## V2GaN (space group P63/mmc)
DFT-PBE results
lattice constant a: 2.924 angstrom
c-axis lattice parameter: 12.77 angstrom
ρ: 6.522 g/cm³
mean NN distance: 2.178 angstrom
shortest bond length from N to its first coordination sphere: 2.001 angstrom
longest N–X distance (X = first-shell neighbor): 2.001 angstrom
experiment: c = 12.93 Å (Cr2AlC type)

## low quartz (silicon dioxide)
DFT (r2SCAN) results
remark: doubtful: it includes the strain energy of another functional's geometry
energy relative to the C2/c phase: -1.82 meV atom⁻¹